Calculated properties

Calculations on Mg<sub>2</sub>CdZn<sub>3</sub>O<sub>6</sub> (space group Cm) (uniaxially strained by -2.25% along [001]) with PBEsol yield a strain energy of 1.851 meV/atom and a uniaxial stress (+ tensile, − compressive) of -2.107 GPa.
With revPBE, we obtain for rutile TiO<sub>2</sub> (space group P4<sub>2</sub>/mnm) (uniaxially strained by +1% along [100]) a strain energy of 0.452 meV/atom and a uniaxial stress (+ tensile, − compressive) of 1.341 GPa.